DFT results

| Compound | Symmetry | Method | Remark | Result |
|---|---|---|---|---|
| Rb4AgPu3S8 | R-3m | r²SCAN+rVV10 | - | average volume per atom 27 Å3/atom |
| AcTlCl | R-3m, #166 | r²SCAN+rVV10 shifted to the HSE06 gap | - | computed absorption onset energy minus bandgap 0.17 eV; direct absorption onset at α = 10 μm⁻¹ 1.56 eV; optical absorption coefficient for vertical transitions at a wavelength of 589 nm 54 per μm; ideal solar conversion efficiency of a 0.5 micron thick PV cell without phonon-assisted absorption 27.6 % |
| Mo8Nb2Hf | C2/m, #12 | r²SCAN | - | CIELAB lightness L* 82; redness (a*) -1; b* (CIELAB color) 1; CIELAB chroma C* 1 |
| Cs2KBi2Br9 | P-3m1 | r²SCAN+rVV10 | - | shortest Bi–Br bond length 2.73 Å; shortest Cs–Br bond length 3.93 Å; shortest K–Br bond length 3.93 Å |
| Bi2Pd8Se | Immm, #71 | r²SCAN | - | unscreened plasma energy of the conduction electrons 3.68 eV; unscreened plasma energy (minimum over polarisation directions) 2.54 eV; −Re(ε)/Im(ε) at a wavelength of 633 nm 0.28; solar absorptance at zero transmittance 41 %; visible light transmittance of a 10 nm film 29 %; width of the hyperbolic frequency range 0.00 eV |
| Sn6Cu3La2 | Cmcm, #63 | r²SCAN | - | 5d-projected local density of states at the Fermi level per eV per lanthanum atom 0.40; 4f-projected local density of states at the Fermi level per eV per lanthanum atom 0.093; 3d-projected local density of states at the Fermi level per eV per copper atom 0.095; 5s-projected local density of states at the Fermi level per eV per tin atom 0.037; 5p-projected local density of states at the Fermi level per eV per tin atom 0.26 |
| In2Ni9Sc | R-3m, #166 | r²SCAN | - | D(EF) 0.81 per eV per atom |
| GaZn2Y5 | I4/mcm, #140 | r²SCAN | - | ωp 1.73 eV; RMS Fermi velocity 2.07 ×10⁵ m/s; ρλ 37.0 ×10⁻¹⁶ Ω m²; minimum unscreened plasma frequency 1.47 eV; Drude plasma energy (maximum over directions) 1.85 eV; figure of merit ρλ along the optimal transport axis 32.2 ×10⁻¹⁶ Ω m² |
| Ga4Sc2Sr | Immm, #71 | r²SCAN | - | resistivity–mean free path product along the worst axis 49.0 ×10⁻¹⁶ Ω m² |
| CH3CeO7S | P41, #76 | r²SCAN+U shifted to the HSE06 gap | - | direct absorption onset at α = 1 μm⁻¹ 5.39 eV; computed absorption onset energy minus bandgap 0.73 eV; direct absorption onset at α = 10 μm⁻¹ 7.23 eV; optical absorption coefficient for vertical transitions at a wavelength of 589 nm 0.00 per μm; ideal solar conversion efficiency of a 0.5 micron thick PV cell without phonon-assisted absorption 0.0 % |
| NpSr2KCl8 | Pmmm, #47 | r²SCAN+rVV10 | - | average volume per atom 28 Å3/atom |
| Hg2TeO4 | C2/c, #15 | r²SCAN + spin-orbit coupling | - | valence-band spin-splitting energy 0.00 meV; α (VB spin splitting) 0.00 eV Å; CB spin splitting 0.00 meV; spin-splitting strength α in the conduction band 0.00 eV Å |
| PbCaSr2S4 | P2/m, #10 | r²SCAN + spin-orbit coupling | - | valence-band spin-splitting energy 0.00 meV; α (VB spin splitting) 0.00 eV Å; CB spin splitting 0.00 meV; spin-splitting strength α in the conduction band 0.00 eV Å |
| GaNi3Ti4 | R-3m, #166 | r²SCAN | metallic, and in good metals electrons carry most of the heat | K/G 4.34; longitudinal sound velocity 5.57 km/s; transverse speed of sound 2.34 km/s; Debye velocity 2.65 km/s; characteristic Debye temperature Θ 327 K; minimum lattice thermal conductivity 0.98 W m⁻¹ K⁻¹ |
| CrLa3S6 | Pnnm, #58 | r²SCAN | - | shear modulus of elasticity 39.2 GPa; E-modulus 101 GPa; Poisson's ratio 0.28; density 4.84 g/cm^3; hydrostatic bulk modulus 77.5 GPa; universal anisotropy factor AU 0.27 |
| LiSr2CN2I3 | Fd-3m, #227 | r²SCAN shifted to the HSE06 gap + spin-orbit coupling | - | long-wavelength refractive index 1.99; electronic dielectric constant 3.97; n(589 nm) 2.05; reciprocal dispersive power 27; direct absorption onset at α = 1 μm⁻¹ 5.24 eV; computed absorption onset energy minus bandgap 0.22 eV |
| TaZr3N2 | Cmcm, #63 | r²SCAN | - | imaginary part of the interband dielectric function at 3 eV 14; imaginary part of the interband dielectric function at 5 eV 7.2 |
| In2AgS4 | Fd-3m, #227 | r²SCAN | - | B0 71 GPa |
| Zr6PtN4 | Cmcm, #63 | r²SCAN | - | ε′(633 nm) -6.2; imaginary relative permittivity (2nk) at 633 nm 18 |
| Zn5Pt4Y2 | Fmmm, #69 | r²SCAN | - | Y-site Vzz 15.7 ×10²¹ V/m²; Y-site field-gradient asymmetry parameter 0.25 |
| TlCuScSe3 | P21/m | r²SCAN+rVV10 | - | Sc-site Vzz 0.71 ×10²¹ V/m²; Sc-site field-gradient asymmetry parameter 0.60; absolute value of eQV_zz/h at the scandium nucleus 3.80 MHz; maximum scandium nuclear quadrupole resonance (NQR) frequency 0.782 MHz |
| Ni4Y2GeP3 | P-4m2, #115 | r²SCAN | - | Ge 4p electron count per atom (filled states) 2.9; Ge 4p-band center vs. EF (occupied states) -4.41 eV; P 3p electron count per atom (filled states) 3.8; P 3p-band center vs. EF (occupied states) -4.77 eV |
| Al2RuTi | F-43m, #216 | r²SCAN | - | dE_g/dP 10.7 meV/GPa; computed derivative of the band gap with respect to ln V -1.86 eV; computed rate of change of the minimum vertical gap with the natural logarithm of volume -1.86 eV; hydrostatic bulk modulus 174 GPa |
| PdAu6Zn2 | C2/m | r²SCAN | - | absolute value of eQV_zz/h at the zinc nucleus 4.47 MHz; maximum zinc nuclear quadrupole resonance (NQR) frequency 1.27 MHz |
| Cs2Pa3ReO12 | R-3m | r²SCAN + spin-orbit coupling | - | valence-band spin-splitting energy 0.00 meV; α (VB spin splitting) 0.00 eV Å; CB spin splitting 0.00 meV; spin-splitting strength α in the conduction band 0.00 eV Å |
| Zr2ZnSe4 | Fd-3m, #227 | r²SCAN | - | Zn 3d electron count per atom (filled states) 10; Zn 3d-band center vs. EF (occupied states) -8.33 eV; Zr 4d electron count per atom (filled states) 2.9; Se 4p electron count per atom (filled states) 4.7; Se 4p-band center vs. EF (occupied states) -4.24 eV |
| L12 GaPu3 | - | r²SCAN | - | Ga 4p electron count per atom (filled states) 1.8; Ga 4p-band center vs. EF (occupied states) -1.33 eV |
| Ag2Sr | P6/mmm, #191 | r²SCAN | - | σ_abs/V for a small spherical nanoparticle in water at λ = 400–700 nm 30 μm²/μm³; σ_abs/V for a small spherical nanoparticle in water at λ = 700–1350 nm 9.1 μm²/μm³ |
| ReTl2Cl4F2 | C2/m, #12 | r²SCAN+rVV10 | - | distance to the convex hull 27 meV per atom; cohesive energy (E_coh) 3.69 eV atom⁻¹; density 6.31 g/cm^3; E_form (SOC) -1.447 eV atom⁻¹ |
| Al3Au3Sr | Pmmn, #59 | r²SCAN | - | elastic stiffness constant C44 21.7 GPa; elastic stiffness constant C55 29.8 GPa; elastic stiffness constant C66 60.0 GPa |
| MoCuTeO6 | P-421m, #113 | r²SCAN+U+rVV10 | - | absolute value of eQV_zz/h at the molybdenum nucleus 4.10 MHz; maximum molybdenum nuclear quadrupole resonance (NQR) frequency 1.09 MHz; Te-site Vzz -47.6 ×10²¹ V/m²; Te-site field-gradient asymmetry parameter 0.50 |
| YCa5Te6 | C2/m, #12 | r²SCAN+rVV10 | - | Fermi-level DOS including spin-orbit effects 0.24 per eV per atom |